Simulation summary

C vacancy close to the SiO2/4H-SiC interface, SiO2 covering both polar faces of the 4H-SiC, depth 5.8 Å in 4H-SiC from interface 2, C-face (000-1) 4H-SiC/SiO2, 4-fold Si-coordinated site by HSE06 (remark: one site in one model; a metastable level; this method missed its lab check) -> -1/-2 trap level above the valence band edge of amorphous SiO2 5.10 eV, energy from the -1/-2 transition level up to the amorphous SiO2 CBM 2.37 eV
interstitial H near the interface of amorphous SiO2 on amorphous InGaZnO4 (model 2), 0.9 Å into the amorphous SiO2 from interface 2, bonded to 1 O at charge +1, bonded to 1 Zn at charge -1 by HSE06 (remark: one site in one model; one charge is only metastable; its depth differs with its charge; this method missed its lab check) -> +1/-1 trap level above the valence band edge of amorphous SiO2 4.22 eV, energy from the +1/-1 transition level up to the amorphous SiO2 CBM 3.25 eV